Computed values

1. YbNi4As2 in P42/mnm, (001) surface, 5.5 Å film: DFT-HSE06 (remark: doubtful: it includes the strain energy of another functional's geometry) γ$_{surf}$ 1.5 J/m2
2. AgGaS2 in Pmn21, (100) surface, 7.8 Å film: SevenNet-0 (machine-learned potential) γ$_{surf}$ 0.2 J/m2
3. ScZrTe in #129, (001) surface, 7.9 Å thick layer: PET-OMat-S (machine-learned potential) γ$_{surf}$ 0.7 J/m2
4. VNiGe in #11, (001) surface, 20.1 Å thick layer: PET-OMat-S (machine-learned potential) γ$_{surf}$ 2.5 J/m2